Computed values

According to r2SCAN+rVV10, the reaction N-Zr(NEtMe)3* + NH3 + NH3 → N-Zr(NH2)(NEtMe)2* + HNEtMe + NH3 (co-reactant's ligand exchange; following N-H* + Zr(NEtMe)4 → N-Zr(NEtMe)3* + HNEtMe; the grafted Zr is bonded to one NH and one NH2 of the surface) on β-Si3N4(0001) surface with 6.0 NH2/nm² and 6.0 NH/nm² (cell area 1.50 nm²) (remark: includes a rearrangement of the surface) has a zero-point correction to the co-adsorption energy of both molecules before reaction of 0.18 eV.
According to HISS + transition-state theory with r2SCAN prefactors, vacancy–hydrogen complex with two H in one V_O in low-density amorphous InGaZnO4 (4.75 g/cm³) (averaged over sites) (remark: a learned potential made the glass; not checked against measurements) has a log10 of the hop rate (s⁻¹) for the lowest-barrier H jump between metal atoms, charge state 0, 100 °C of 2.0, a log10 of the hop rate (s⁻¹) for the lowest-barrier H jump between metal atoms, charge state 0, 250 °C of 5.3 and a log10 of the hop rate (s⁻¹) for the lowest-barrier H jump between metal atoms, charge state 0, 400 °C of 7.1.
According to LAK on r2SCAN geometries, substitutionally Ga-doped MgZnO2 (Pmc21), Ga_Zn on 3.12% of the Zn sites, 6.6×10²⁰ cm⁻³ (atomically ordered alloy, neutral dopants on a regular lattice, r2SCAN cell of the dopant-free crystal, SOC off) (remark: not checked against measurements) has a free-electron count per dopant of 1.
At the hybrid DFT (HSE06) level, Tc_Al in wurtzite AlN (charge -2, spin 2, about Cs symmetry, nucleus: Al with 4 N at 1.87 to 1.90 Å, 5.09 Å from the atom with the most spin, mean of 2 alike) (remark: the sign means little, as η is near 1) shows an e²qQ/h of ²⁷Al of -2.12 MHz and a η_EFG of 0.98.
According to RPBE//rev-vdW-DF2, the (hexafluoroacetylacetonato)(1,5-cyclooctadiene) Cu H-loss step Cu(hfac)(cod)* → Cu(cyclo[CCH2CH2CHCHCH2CH2CH])(hfac)* + H* on Al-terminated θ-CuAl2(001) precovered with 3.8 CH3 per nm² (1.83 nm² cell, cod: 1,5-cyclooctadiene, hfac: hexafluoroacetylacetonate) (remark: the surface itself rearranges; a bond is so stretched that an adsorbate may be little more than its pieces; an adsorbed state may be short-lived; it may split as it lands; the search may have missed a lower arrangement of the layer; the barrier may be too low, as DFT didn't follow the whole path) has a forward activation barrier from the adsorbed reactant of 1.63 eV.
According to r2SCAN+rVV10//rev-vdW-DF2, the reaction H2O* → OH* + H* on Rh(111) precovered with 1.3 hfac per nm² (1.57 nm² cell, hfac: hexafluoroacetylacetonate) (remark: not checked against measurements; the slab's lower magnetic state isn't used) has a ΔE_rxn (species adsorbed separately) of 0.31 eV.
According to r2SCAN with semicore states, a Zn atom (bonded to 4 O at 1.85 to 2.21 Å) in amorphous In-Zn-O with In:Zn = 1:3 (quenched structure 6, no defects) (remark: such values missed their lab check; a learned potential made the glass) has a ⁶⁷Zn quadrupole coupling C_Q (eQV_zz/h) of -39.1 MHz.
At the ωB97M-V/SMD//B3LYP-D4 level, the aqueous cleavage of the Si-N bond of Si(NHSiH3)(NH2)2-NHSiH3 (a cluster model of silicon nitride) by HF2⁻ with NH4⁺ (3 further explicit waters, etchant at 1 mol/L, its parts already together, associative path) (remark: this method missed its lab check; probably overstates the barrier, as another protonated group would leave first; ωB97M-V's Si-N barriers are far below those from measured etch rates) shows a largest free energy barrier at 25 °C measured from the reactants or any preceding minimum of 46.2 kJ/mol and a log10 of the reaction rate per bond in 1/s from the Eyring equation at 25 °C with the preassociated etchant complex at 1 M of 4.7.
At the DFT-PBEsol level, a single W adatom on Ru(0001) with Ge in a quarter of its top layer (remark: the added element's arrangement is assumed) shows a d_min(adatom–Ru) at the saddle point of the lowest-energy hopping path of 2.23 Å, a zTS − z_top(clean) for the lowest-barrier hop of 1.51 Å, a Bader charge at the saddle point of the lowest-barrier hop of 0.42 e and an abs(μ_spin) on the adatom (Hirshfeld, easiest-hop saddle) of 0.00 Bohr magnetons.
According to optB86b-vdW on r2SCAN geometries, a vanadium-on-Ti substitution in TiN (titanium nitride) [Fm-3m] (remark: not checked against measurements) has a V impurity formation energy, referenced to bulk V and bulk Ti of 1.49 eV.
At the ωB97M-V//ωB97X-D3(BJ) level, gaseous P(NH2)(OtBu)2 (name: aminobis(tert-butoxy)phosphine) (remark: not checked against measurements; spin-contaminated; the ion is at best metastable) shows a VDE of the anionic complex of weakly interacting fragments of 2.90 eV.
According to hybrid DFT (HSE06), the Na_i–Al_Si pair in low quartz (SiO2) (charge -1, spin 1/2, about C1 symmetry, nucleus: Al with 4 O at 1.71 to 1.78 Å, part of the defect, 3.24 Å from the atom with the most spin) (remark: this charge is never the stable one; the isotropic part lacks core polarization) has an isotropic component of the aluminum-27 hyperfine interaction of 1.23 MHz and an axial part b of the aluminum-27 hyperfine interaction (A∥ = A_iso + 2b) of -0.27 MHz.
According to PBEsol on HSE06 geometries, a Si vacancy (charge 0; 2.1 Å into the Si from the interface; nearest its centre are Si at 1.3 Å, Si at 2.1 Å and Si at 2.2 Å) in a stack of (001)Si/SiO2 structure at 1.5% equibiaxial compressive strain (remark: atoms' shifts narrowly missed their lab check; one small model of the interface) has an initial-state Si 2p binding energy shift due to the defect, for a single atom 3.3 Å from the defect centre of 0.25 eV, an initial-state Si 2p binding energy shift due to the defect, for a single atom 3.5 Å from the defect centre of 0.17 eV, an initial-state Si 2p binding energy shift due to the defect, for a single atom 3.6 Å from the defect centre of 0.15 eV, an initial-state Si 2p binding energy shift due to the defect, for a single atom 3.7 Å from the defect centre of -0.18 eV, an initial-state Si 2p binding energy shift due to the defect, for a single atom 3.8 Å from the defect centre of -0.11 eV and a defect-induced Si 2p core-level binding energy shift (initial-state approximation, single atom at 3.9 Å from the defect centre, lower-valued of 2 groups there) of -0.09 eV.
At the rev-vdW-DF2//r2SCAN+rVV10 level, the etch step *TaF2 + *F → TaF3(g) (the Ta is an adatom, and takes F from the terrace) on Ta(110) whose terrace holds 3.3 F atoms per nm² (1.23 nm² supercell) (remark: not checked against measurements) shows a reaction energy with the products still adsorbed of 0.92 eV and a reaction energy to the adsorbed product in its most stable configuration found of 0.61 eV.
At the r2SCAN+rVV10 level, unsupported defect-free hexagonal BL SiO2 carrying a single argon atom (TS geometry for crossing the membrane) shows a rim widening, average in-plane displacement of the nearest O atoms away from the permeant of 0.09 Å and a rim widening, average in-plane displacement of the nearest Si atoms away from the permeant of 0.03 Å.
At the LDA on r2SCAN+rVV10 geometries level, a free-standing (-111) slab of monoclinic (P21/c) ZrO2 with 6 cation layers (clean surfaces, 2 In substituting for Zr and 1 O vacancy per 44 Å² cell, dopants in the surface cation layer) (remark: the same calculation in r2SCAN+rVV10 missed its lab check) shows a ΔE_seg(In) relative to the middle of the film, < 0 if favorable of -0.903 eV per In.